Simulation summary

r2SCAN+rVV10 gives FrEuSb (P4/nmm, #129) a centre of gravity of the occupied Sb 5p states with respect to the top of the valence band of -1.75 eV.
r²SCAN gives Cu5Al3 (Cmmm) a ρλ figure of merit along the worst transport axis of 13.6 ×10⁻¹⁶ Ω m².
r²SCAN gives CaCuAl (P-62m, #189) an ε2^inter(0.5 eV) of 76, an ε2^inter(0.75 eV) of 57, an ε2^inter(1 eV) of 25, an ε2^inter(1.25 eV) of 17, an ε2^inter(1.5 eV) of 13 and an ε2^inter(2 eV) of 14.
r²SCAN gives Ca3Cu4Sn4 (C2/m, #12) a R at λ = 450 nm of 40 %, a R at λ = 550 nm of 50 %, a R at λ = 633 nm of 53 % and a R at λ = 650 nm of 53 %.